DFT results

Q: What does HSE06 ΔSCF on r2SCAN+rVV10 geometries give for a surface As atom (bonded to H and 3 Ga; 0.6 Å below the adsorbate-free surface's top heavy atom) beside the adsorbed product of the step N2H4 → NHNH2* + H* (N2H4 dissociates at a bond to H) on bare GaAs(110) (coverage 0.74 per nm²) (remark: its lab check passed, but had no case like this; the product may have lower forms)?
A: The core-level As 3d5/2 binding-energy shift (relative to the substrate's own line) is 0.48 eV.